Formula; Symmetry; Case; Functional; Result
PtRh; R-3m; -; vdW-DF-cx; "product of resistivity and electron mean free path in the ab plane 3.550 10⁻¹⁶ Ω m²; out-of-plane (c-axis) ρλ product 3.418 10⁻¹⁶ Ω m²"
ordered In0.5Al0.5Sb; P-4m2; +1% (001) biaxial strain; TPSSh; theoretical minimum direct band gap 1.123 eV